Calculations on a C atom (in C3H9O4Si; bonded to 3 H and Si) of the adsorbed product of the step O-SiMe2(OMe)* + O3 → O-SiMe(OMe)(OOOMe)* (earlier: SiMe2(OMe)2 binds at O-H and loses OMe as MeOH) on α-cristobalite SiO<sub>2</sub>(101) with 4.9 Q³ silanols/nm² (coverage 0.61 per nm²) with r2SCAN ΔSCF on r2SCAN+rVV10 geometries (remark: not checked against measurements; the product may have lower forms) yield a core-level C 1s binding-energy shift (relative to C bonded to 3 H and Si in gaseous SiMe2(OMe)2) of 0.38 eV, an initial-state part of the C 1s shift (relative to C bonded to 3 H and Si in gaseous SiMe2(OMe)2) of 0.99 eV and a final-state (screening) part of the C 1s shift (relative to C bonded to 3 H and Si in gaseous SiMe2(OMe)2) of -0.61 eV.